First-principles data

formula; space group; theory; calculated band gap [eV]
MoTaNb2W4; C2/m; r2SCAN; 0.00
AgBO2 (silver metaborate); C2/m; GW (G0W0 from r²SCAN); 3.65